Calculated properties

Task: estimate the WC result for GeO6SiSn (P1) (+2.4% biaxial strain in the (010) plane).
Answer: mean electron effective mass 0.50 m_e

Task: estimate the r²SCAN+rVV10 result for C6H8B2Te4 (P-1).
Answer: mean electron effective mass 1.73 m_e

Q: What does r2SCAN give for ClN3 (Cmc21)?
A: The mean electron effective mass is 1.81 m_e.

Task: estimate the r²SCAN+D3(BJ) result for S (P3221) (at 0.5 GPa).
Answer: mean electron effective mass 0.59 m_e

Q: What does r2SCAN give for CdPb3SeTe3 (Cm) (+2% biaxial strain in the (001) plane)?
A: The mean electron effective mass is 0.20 m_e.

Q: What does r2SCAN give for AgZnVO4 (I-4)?
A: The mean electron effective mass is 1.48 m_e.

Q: What does r2SCAN give for AlH6LiTl2 (Fm-3m)?
A: The mean electron effective mass is 0.28 m_e.

Task: estimate the HSE06 result for C2Mg (P42/mnm) (+1.5% biaxial strain in the (110) plane).
Answer: mean electron effective mass 0.42 m_e